First-principles data

When an added F atom (bonded to 1 Al at 1.76 Å and 1 In at 2.34 Å with an angle of 121°; 0.7 Å into the amorphous InGaZnO4 from the interface) at an O vacancy with added H and F (charge +2; 0.6 Å into the amorphous InGaZnO4 from the interface) in a stack of bilayer of a-Al$_2$O$_3$ on top of a-InGaZnO$_4$ is calculated with HSE06 (remark: one small model of the interface; includes a wider rearrangement of the stack; an unsure alignment), the net charge on F from ground-state IAO population analysis is -0.52 e.